Compound & Symmetry & Method & Real part of the dielectric function at 633 nm & Im(ε) at 633 nm \\
\hline
rhombohedral AgAuSn & R-3m & r2SCAN & -8.9 & 15 \\